Relaxed structures from a DFT study of Zr on Ga's site in GaP (F-43m)

They can include metastable forms and reference structures, such as a clean host or a free molecule. Learned potentials proposed many of the starting structures, and made any amorphous part.

A periodic cell (Ga107P108Zr, net moment 1 μB), relaxed in HSE06:
216
Lattice="0 0 16.3558 0 16.3559 0 -16.3559 0 0" pbc="T T T"
Ga -10.905 0 0
Ga -5.451 0 0
Ga -8.178 2.727 0
Ga -13.592 2.774 0.003
Ga -5.47 5.47 0.002
Ga 0 5.458 0
Ga -13.627 8.178 0
Ga -8.178 8.178 0
Ga -2.73 8.178 0
Ga -10.886 10.885 0.002
Ga 0 10.898 0
Ga -8.178 13.629 0
Ga -2.764 13.583 0.003
Zr -0.001 16.351 -0.001
P -9.541 1.363 1.362
P -4.089 1.368 1.36
P -14.912 1.469 1.444
P -12.239 4.123 1.368
P -6.817 4.091 1.364
P -1.367 4.102 1.367
P -14.992 6.819 1.364
P -9.532 6.822 1.367
P -4.094 6.82 1.365
P -12.262 9.537 1.365
P -6.824 9.534 1.367
P -1.364 9.538 1.364
P -4.117 12.234 1.368
P -14.989 12.255 1.366
P -9.539 12.266 1.364
P -12.268 14.989 1.36
P -6.815 14.993 1.362
P -1.449 14.887 1.45
Ga -8.178 0 2.726
Ga -10.901 2.729 2.726
Ga -5.453 2.727 2.726
Ga -13.626 5.464 2.73
Ga -8.178 5.451 2.729
Ga -2.73 5.46 2.729
Ga -10.9 8.179 2.73
Ga -5.456 8.178 2.729
Ga 0 8.178 2.729
Ga -13.627 10.897 2.729
Ga -8.179 10.905 2.729
Ga -2.73 10.893 2.73
Ga -10.903 13.63 2.726
Ga -5.456 13.627 2.726
Ga -13.607 16.352 2.749
Ga -2.751 0.006 2.751
Ga -16.353 2.774 2.763
Ga -0.003 13.581 2.766
P -12.253 1.365 4.103
P -6.816 1.364 4.09
P -1.36 1.367 4.089
P -14.988 4.123 4.117
P -9.54 4.089 4.091
P -4.09 4.09 4.089
P -12.262 6.82 4.094
P -6.816 6.814 4.091
P -1.366 6.82 4.094
P -14.991 9.537 4.094
P -9.54 9.543 4.091
P -4.094 9.537 4.094
P -1.369 12.233 4.118
P -12.267 12.267 4.089
P -6.817 12.267 4.091
P -14.996 14.989 4.088
P -9.54 14.993 4.089
P -4.104 14.991 4.104
Ga -10.895 0 5.46
Ga -5.461 0.001 5.461
Ga 0 0 5.451
Ga -13.63 2.729 5.455
Ga -8.177 2.727 5.453
Ga -2.726 2.727 5.453
Ga -10.902 5.452 5.454
Ga -5.453 5.451 5.453
Ga -0.002 5.47 5.469
Ga -13.626 8.179 5.456
Ga -8.178 8.178 5.453
Ga -2.73 8.178 5.456
Ga -16.354 10.885 5.47
Ga -10.903 10.905 5.453
Ga -5.454 10.904 5.454
Ga -13.63 13.63 5.452
Ga -8.179 13.629 5.453
Ga -2.726 13.627 5.455
P -14.993 1.363 6.814
P -9.537 1.365 6.819
P -4.09 1.364 6.816
P -12.265 4.089 6.816
P -6.816 4.089 6.815
P -1.364 4.091 6.816
P -14.989 6.822 6.824
P -9.54 6.815 6.816
P -4.092 6.814 6.816
P -12.264 9.543 6.816
P -6.816 9.541 6.816
P -1.367 9.534 6.824
P -14.992 12.266 6.816
P -9.541 12.267 6.815
P -4.092 12.267 6.816
P -12.266 14.993 6.816
P -6.819 14.991 6.819
P -1.363 14.993 6.815
Ga -13.629 0 8.178
Ga -8.178 0 8.178
Ga -2.727 0 8.178
Ga -10.903 2.727 8.178
Ga -5.453 2.727 8.177
Ga 0 2.727 8.178
Ga -13.627 5.451 8.178
Ga -8.178 5.452 8.178
Ga -2.729 5.452 8.177
Ga -10.903 8.178 8.178
Ga -5.453 8.178 8.178
Ga 0 8.178 8.178
Ga -13.627 10.905 8.177
Ga -8.178 10.904 8.178
Ga -2.729 10.905 8.178
Ga -10.903 13.629 8.177
Ga -5.453 13.629 8.179
Ga 0 13.629 8.178
P -12.266 1.364 9.54
P -6.819 1.365 9.536
P -1.363 1.363 9.541
P -14.992 4.091 9.539
P -9.541 4.089 9.54
P -4.092 4.09 9.539
P -12.264 6.814 9.539
P -6.816 6.815 9.54
P -1.367 6.822 9.532
P -14.989 9.534 9.532
P -9.54 9.541 9.54
P -4.092 9.543 9.54
P -12.264 12.267 9.539
P -6.815 12.267 9.54
P -1.364 12.266 9.539
P -14.993 14.993 9.541
P -9.537 14.991 9.536
P -4.09 14.993 9.54
Ga -10.895 0.001 10.894
Ga -5.461 0 10.894
Ga 0 0 10.904
Ga -13.63 2.727 10.903
Ga -8.179 2.727 10.903
Ga -2.726 2.729 10.9
Ga -16.354 5.47 10.886
Ga -10.903 5.451 10.903
Ga -5.454 5.452 10.902
Ga -13.626 8.178 10.9
Ga -8.178 8.178 10.902
Ga -2.73 8.178 10.9
Ga -10.902 10.904 10.902
Ga -5.453 10.905 10.903
Ga -0.002 10.886 10.886
Ga -13.63 13.627 10.9
Ga -8.177 13.629 10.903
Ga -2.726 13.63 10.903
P -1.369 4.122 12.239
P -14.988 12.234 12.238
P -14.996 1.368 12.267
P -9.54 1.364 12.266
P -4.104 1.366 12.252
P -12.267 4.09 12.266
P -6.817 4.09 12.264
P -14.991 6.82 12.262
P -9.54 6.814 12.264
P -4.094 6.819 12.262
P -12.262 9.537 12.261
P -6.816 9.543 12.264
P -1.365 9.537 12.262
P -9.54 12.267 12.264
P -4.09 12.267 12.266
P -12.252 14.991 12.251
P -6.816 14.993 12.266
P -1.36 14.989 12.267
Ga -13.605 0.006 13.605
Ga -8.178 0 13.629
Ga -10.903 2.727 13.63
Ga -5.456 2.729 13.63
Ga -0.003 2.774 13.592
Ga -13.626 5.46 13.626
Ga -8.179 5.452 13.627
Ga -2.73 5.463 13.626
Ga -10.9 8.178 13.626
Ga -5.456 8.178 13.626
Ga 0 8.178 13.626
Ga -13.626 10.893 13.626
Ga -8.177 10.905 13.627
Ga -2.73 10.897 13.626
Ga -16.353 13.583 13.592
Ga -10.901 13.627 13.63
Ga -5.453 13.63 13.63
Ga -2.75 16.352 13.605
P -1.447 1.47 14.909
P -14.906 14.886 14.907
P -12.267 1.367 14.995
P -6.815 1.363 14.993
P -14.989 4.102 14.988
P -9.539 4.091 14.992
P -4.117 4.122 14.987
P -12.262 6.82 14.99
P -6.824 6.822 14.988
P -1.364 6.819 14.992
P -14.992 9.538 14.991
P -9.532 9.534 14.989
P -4.094 9.537 14.99
P -12.238 12.233 14.987
P -6.817 12.266 14.992
P -1.367 12.255 14.989
P -9.541 14.993 14.993
P -4.088 14.99 14.995
Ga -2.764 2.775 16.353
Ga -10.887 5.47 16.354
Ga -5.47 10.886 16.353
Ga -13.59 13.581 16.352
